Computed values

crystal  symmetry  method  mean Sc Bader volume [Å³]  mean Mg Bader volume [Å³]  mean Ag Bader volume [Å³]
ScMg14Ag  P4/mmm  DFT-r2SCAN  19.0  20.6  42.8